BEEF-vdW gives ZrTiCuAu3 (Imm2, No. 44) an electronic density of states near the Fermi level (within about 0.4 eV) of 0.573 states/eV per atom, a spin polarization around the Fermi energy of 23.39 % and a largest local spin magnetic moment μ_spin of 0.617 Bohr magnetons. HSE06 predicts that Ga4P2SbAs (Pm, No. 6) has a Voigt–Reuss–Hill shear modulus of 47.29 GPa, an aggregate Young's modulus Y (VRH) of 117.3 GPa, a ΔE_mix vs. Pmc21 Ga2PSb and Pmc21 Ga2PAs of 15.08 meV per atom, a polycrystalline Poisson's ratio ν (Hill average) of 0.241, a Vickers hardness (empirical model) of 7.140 GPa and a longitudinal wave speed c_L in a polycrystal of 5.333 km s⁻¹.